DFT results

[r2SCAN+U shifted to the HSE06 gap] CoFr₂F₅ in Pmmm, no. 47: RI at 589 nm (along a) = 1.54, nb(589 nm) = 1.56, refractive index nc at 589 nm = 1.55